A pair made of boron incorporated on the magnesium sublattice and an oxygen-site vacancy (BMg–VO) in periclase (MgO) (charge 0, spin 1/2, about Cs symmetry, nucleus: Mg with 5 O at 2.04 to 2.11 Å, 3.9 Å from the atom with the most spin) was studied in r²SCAN on HSE06 geometries, where its quadrupole coupling eQVzz/h of ²⁵Mg equals 1.84 MHz and its net spin on the atom (in its Voronoi cell) equals 0.123 electrons.
Within r²SCAN on HSE06 geometries, a pair made of magnesium incorporated on the aluminum sublattice and magnesium incorporated on the aluminum sublattice (MgAl–MgAl) in wurtzite AlN (space group P6₃mc) (charge +1, spin 3/2, about C1 symmetry, nucleus: Mg with 4 N at 1.97 to 2.12 Å, part of the defect, 2.09 Å from the atom with the most spin) is found to have a quadrupole coupling eQVzz/h of ²⁵Mg of -16.0 MHz and a net spin on the atom (in its Voronoi cell) of 0.042 electrons.
Mg on B's site in h-BN (space group P63/mmc) (at the measured lattice, charge 0, spin 1/2, about C1 symmetry, nucleus: Mg with 4 N at 1.90 to 2.17 Å, part of the defect, 1.99 Å from the atom with the most spin) was studied in HSE06, where its quadrupole coupling eQVzz/h of ²⁵Mg equals 11.2 MHz, its field-gradient asymmetry η equals 0.36, its net spin on the atom (in its Voronoi cell) equals 0.002 electrons, its net s spin on the atom (in its PAW sphere) equals -0.004 electrons, its net p spin on the atom (in its PAW sphere) equals 0.001 electrons and its net d spin on the atom (in its PAW sphere) equals 0.004 electrons.
Within r²SCAN on HSE06 geometries, a pair made of magnesium incorporated on the hafnium sublattice and scandium incorporated on the hafnium sublattice (MgHf–ScHf) in orthorhombic HfO₂ (space group Pca2₁) (charge 0, spin 1/2, about C1 symmetry, nucleus: Mg with 7 O at 1.98 to 2.43 Å, part of the defect, 2.43 Å from the atom with the most spin) (remark: a lower, rearranged state exists; the electron may be partly the host's own) is found to have a quadrupole coupling eQVzz/h of ²⁵Mg of 9.66 MHz and a net spin on the atom (in its Voronoi cell) of -0.001 electrons.